Simulation summary

NaLiTaNbO6 (C2) / DFT-PBE / avg. NN distance at the Na site (7 neighbors): 2.509 angstrom